First-principles data

C49-TiSi2 on AlP(001) by r2SCAN => areal energy density of the interface 0.552 J m-2
interface between HfSi and Si(111) by r2SCAN => areal energy density of the interface 0.960 J m-2
interface between TaSi<sub>2</sub> and CdS(0001) by r2SCAN => areal energy density of the interface 1.37 J m-2
Lu5Si3 on Si(111) by r2SCAN => areal energy density of the interface 0.755 J m-2
ZrB2 on ZnTe(110) by r2SCAN => areal energy density of the interface 1.66 J m-2
interface between Ag and InP(110) by r2SCAN => areal energy density of the interface 0.813 J m-2
interface between BaGe and Si(111) by r2SCAN => areal energy density of the interface 0.475 J m-2
interface between Pd and AlAs(001) by r2SCAN => areal energy density of the interface -1.57 J m-2
interface between CaSi and InAlP<sub>2</sub>(110) by r2SCAN => areal energy density of the interface -0.129 J m-2
interface between Sb and SiGe(110) by r2SCAN => areal energy density of the interface 0.517 J m-2
interface between PdCoO<sub>2</sub> and Si(111) by r2SCAN => areal energy density of the interface -5.52 J m-2
interface between Zr<sub>5</sub>Si<sub>3</sub> and CdZnTe<sub>2</sub>(001) by r2SCAN => areal energy density of the interface 0.349 J m-2
interface between Cd and ZnSe(001) by r2SCAN => areal energy density of the interface 0.102 J m-2
Sc5Si3 on Si(111) by r2SCAN => areal energy density of the interface 0.643 J m-2
interface between HfSi and GaAs(001) by r2SCAN => areal energy density of the interface 0.965 J m-2
interface between Sn and InAlAs<sub>2</sub>(001) by r2SCAN => areal energy density of the interface 0.448 J m-2